Simulation summary

| Crystal | Case | Method | Remark | Δlog₁₀(uptake rate) at 400 °C (bare Ge minus SiO2) | Δlog₁₀(uptake rate) at 500 °C (bare Ge minus SiO2) | Δlog₁₀(uptake rate) at 600 °C (bare Ge minus SiO2) |
|---|---|---|---|---|---|---|
| bare Ge(100), with buckled dimers (p(2×2)) versus amorphous SiO2 with 4.1 OH per nm² | initial uptake of GeCl4 with no inhibitor, precursor at 10 Pa | transition-state theory on optB88-vdW//r²SCAN+rVV10 (no better than guessing on published processes) | r2SCAN+rVV10 missed its lab check on sticking probabilities; first steps on ideal surfaces, not a film's selectivity; one patch of a glass that a learned potential made; the reference surface relaxed to a lower form; the slab has a lower form; this approach missed its lab check on selectivity; uptake on SiO2 may be too high | 5.2 | 4.6 | 4.0 |